DFT results

Task: estimate the r2SCAN meta-GGA result for Ta4GaAl [P4/mcc].
Answer: tantalum electric field gradient (Vzz) -10.1 ×10²¹ V/m², asymmetry parameter η of the Ta EFG tensor 0.56, magnitude of e²qQ/h at the Ta site 777 MHz, highest nuclear quadrupole resonance frequency of tantalum 161 MHz, gallium electric field gradient (Vzz) 6.74 ×10²¹ V/m² and asymmetry parameter η of the Ga EFG tensor 0.00

Task: estimate the r²SCAN+rVV10 result for AgTe2Cl [P21/c].
Answer: silver electric field gradient (Vzz) -1.36 ×10²¹ V/m², asymmetry parameter η of the Ag EFG tensor 0.68, chlorine electric field gradient (Vzz) -6.40 ×10²¹ V/m², asymmetry parameter η of the Cl EFG tensor 0.45, magnitude of e²qQ/h at the Cl site 12.6 MHz and highest nuclear quadrupole resonance frequency of chlorine 6.53 MHz

Task: estimate the r2SCAN meta-GGA result for Zr8NS2 [#12].
Answer: nitrogen electric field gradient (Vzz) 0.84 ×10²¹ V/m², asymmetry parameter η of the N EFG tensor 0.24, magnitude of e²qQ/h at the N site 0.417 MHz, highest nuclear quadrupole resonance frequency of nitrogen 0.338 MHz, sulfur electric field gradient (Vzz) -2.81 ×10²¹ V/m² and asymmetry parameter η of the S EFG tensor 0.96

Task: estimate the r2SCAN meta-GGA result for KCrP2S7 [#5].
Answer: potassium electric field gradient (Vzz) 1.33 ×10²¹ V/m², asymmetry parameter η of the K EFG tensor 0.62, magnitude of e²qQ/h at the K site 1.94 MHz, highest nuclear quadrupole resonance frequency of potassium 1.03 MHz, chromium electric field gradient (Vzz) -0.85 ×10²¹ V/m² and asymmetry parameter η of the Cr EFG tensor 0.02